First-principles data

We ran SevenNet-0 (machine-learned potential) on the indium gallium aluminum arsenide InGa₂AlAs₄ in Pmm2, #25 ((100)-plane biaxial strain: +1.6%) (remark: without LO-TO splitting) and found that its maximum zone-center phonon frequency (no LO-TO splitting) is 315 cm⁻¹.
When the Y-Cu-In compound YCuIn in C2/m, #12 is calculated with MACE-MPA-0 (machine-learned potential), the enthalpy of formation is -0.39 eV atom⁻¹.